wurtzite ZnO (P63mc), Cu on Zn's site next to Na on Zn's site, charge 0, Cs symmetry by RPBE at r2SCAN's lattice → mean Na–O distance (defect Na to 4 O neighbours) 2.172 Å